| crystal | functional | remark | shortest adsorbate-to-substrate Mo–Si bond distance [angstrom] | d_min(Mo_ads-Mo_surf) [angstrom] | shortest adsorbate-to-substrate H–Si bond distance [angstrom] | shortest adsorbate-to-substrate H–Mo bond distance [angstrom] | longest intra-adsorbate Mo-C bond length [angstrom] | longest C–C bond in the adsorbed species [angstrom] |
|---|---|---|---|---|---|---|---|---|
| MoH2Cp adsorbed on Si-terminated tetragonal MoSi2(112) | rev-vdW-DF2 | some starts fell apart, so it may be short-lived | 2.58 | 3.23 | 1.73 | 1.92 | 2.35 | 1.44 |